Computed values

According to r²SCAN+rVV10, the etch step (*Si)3SiBr + Br(g) → (*Si)2SiBr2 + *Si• (Br• breaking the Si-Si back bond) on Br-terminated Si(111) with one Br per top-layer Si atom (A = 1.15 nm² per surface cell) (remark: not checked against measurements; without the halogen atom's spin-orbit coupling) has an adsorption energy of the reactant in the initial state, negative when bound of -0.38 eV and an energy of reaction at the most stable site found, referenced to the separated reactants of 1.42 eV.